At the PBEsol+DMFT level, Ir4CoAl5 (P4/mmm) shows a maximum dynamically screened moment of a d shell in the paramagnetic state of 0.283 Bohr magnetons, a highest instantaneous on-site magnetic moment of the d electrons of 1.349 Bohr magnetons and a quasiparticle mass renormalization of 1.343.
According to PBEsol+DMFT, ScTaCr4 (F-43m) has a maximum dynamically screened moment of a d shell in the paramagnetic state of 0.162 Bohr magnetons and a highest instantaneous on-site magnetic moment of the d electrons of 2.016 Bohr magnetons.
At the PBEsol+DMFT level, Sr2Rh4NiSb3 (C222) shows a maximum dynamically screened moment of a d shell in the paramagnetic state of 0.432 Bohr magnetons and a highest instantaneous on-site magnetic moment of the d electrons of 1.157 Bohr magnetons.
At the PBEsol+DMFT level, Pd4Ni2Si7Ge (Cm) shows a maximum dynamically screened moment of a d shell in the paramagnetic state of 0.035 Bohr magnetons, a highest instantaneous on-site magnetic moment of the d electrons of 0.969 Bohr magnetons and a quasiparticle mass renormalization of 1.038.
At the PBEsol+DMFT level, a (110)-oriented wolframite-type iron(II) molybdate surface (P2/c) (3.6 Å film) shows a maximum dynamically screened moment of a d shell in the paramagnetic state of 3.804 Bohr magnetons and a highest instantaneous on-site magnetic moment of the d electrons of 3.844 Bohr magnetons.
At the PBEsol+DMFT level, a neutral Ti-on-Sr antisite defect (Ti_Sr) in Sr2ZrTiO6 (C2/m) (30-atom cell) shows a maximum dynamically screened moment of a d shell in the paramagnetic state of 0.985 Bohr magnetons and a highest instantaneous on-site magnetic moment of the d electrons of 1.373 Bohr magnetons.
At the PBEsol+DMFT level, Mn4Co2SnSi (P-4m2) shows a maximum dynamically screened moment of a d shell in the paramagnetic state of 3.075 Bohr magnetons and a highest instantaneous on-site magnetic moment of the d electrons of 3.328 Bohr magnetons.
At the PBEsol+DMFT level, a neutral Co monovacancy (V_Co) in La2Co2GeSi (P4mm) (24-atom cell) shows a maximum dynamically screened moment of a d shell in the paramagnetic state of 0.413 Bohr magnetons and a highest instantaneous on-site magnetic moment of the d electrons of 1.449 Bohr magnetons.
At the PBEsol+DMFT level, Mn2CoZn (F-43m) shows a maximum dynamically screened moment of a d shell in the paramagnetic state of 2.668 Bohr magnetons and a highest instantaneous on-site magnetic moment of the d electrons of 3.060 Bohr magnetons.
At the PBEsol+DMFT level, MnCu4ZnAl2 (P4/mmm) shows a maximum dynamically screened moment of a d shell in the paramagnetic state of 3.054 Bohr magnetons and a highest instantaneous on-site magnetic moment of the d electrons of 3.287 Bohr magnetons.
According to PBEsol+DMFT, Cl replacing Se (Cl_Se) (next to 1 Mo and 2 V) in MoVSe4 (Pmma) (1 in 16) has a maximum dynamically screened moment of a d shell in the paramagnetic state of 0.419 Bohr magnetons and a highest instantaneous on-site magnetic moment of the d electrons of 1.873 Bohr magnetons.
According to PBEsol+DMFT, a (110)-oriented HfMnAu4 surface (P4/mmm) (9.8 Å film) has a maximum dynamically screened moment of a d shell in the paramagnetic state of 3.927 Bohr magnetons and a highest instantaneous on-site magnetic moment of the d electrons of 4.006 Bohr magnetons.
According to PBEsol+DMFT, a (001)-oriented cotunnite-type manganese difluoride surface (13.7 Å film) (remark: not the ground state) has a maximum dynamically screened moment of a d shell in the paramagnetic state of 4.923 Bohr magnetons and a highest instantaneous on-site magnetic moment of the d electrons of 4.930 Bohr magnetons.
At the PBEsol+DMFT level, La2RhNiB2N2 (P-4m2) shows a maximum dynamically screened moment of a d shell in the paramagnetic state of 0.063 Bohr magnetons and a highest instantaneous on-site magnetic moment of the d electrons of 1.222 Bohr magnetons.
At the PBEsol+DMFT level, TiTa (P4/nmm) shows a maximum dynamically screened moment of a d shell in the paramagnetic state of 0.303 Bohr magnetons, a highest instantaneous on-site magnetic moment of the d electrons of 1.662 Bohr magnetons and a quasiparticle mass renormalization of 1.173.
At the PBEsol+DMFT level, In substituting for Nb in NbO (Pm-3m) (1 in 12) shows a maximum dynamically screened moment of a d shell in the paramagnetic state of 0.104 Bohr magnetons and a highest instantaneous on-site magnetic moment of the d electrons of 1.587 Bohr magnetons.